Computed values

compound	symmetry	system	method	remark	result
Sn2PtS6	C2/m	sheet, 2 layers	HSE06+D3	-	cleavage energy 0.25 J/m2
CoPdNi2	No. 123	-	vdW-DF2	-	net moment 0.76 μB/atom
ReO3	No. 191	(10-10) surface, t_film = 9.3 Å	DFT-PBEsol	-	surface energy 1.13 J/m2
Zn3S2Se	No. 36	(1 1 0) surface, t_film = 11.3 Å	DFT-HSE06	-	calculated smallest direct gap 3.366 eV
MgBe3Po4	No. 215	-	DFT-PBEsol	-	energy of formation -0.09 eV/atom
In3AgGa4S8	P4/m	-	DFT-r2SCAN	doubtful	extinction coefficient at 589 nm 0.539
Mn4Co3Ni	No. 139	-	MEAM (force field)	-	volume 11.4 Å³/atom
CaWO4	No. 141	point defect F_O, 1/24 substitution	EV93	-	net spin moment of the cell 1.001 μB
ordered In0.25Al0.75P	No. 8	-	DFT-HSE06	-	volume 21.7 Å³/atom
Cu2CdSiS4	No. 31	point defect Cl_S (site 1 of 3), 1/16 substitution	r2SCAN+D3(BJ)	-	substitution energy 1.98 eV
Rb2KTa2NbO9	No. 156	-	MACE-MPA-0 (machine-learned potential)	-	energy of formation -2.68 eV/atom
SnPt2STe3Se2	No. 8	-	r2SCAN+D3(BJ)	-	density of states within about 0.4 eV of the Fermi level 0.204 states/eV per atom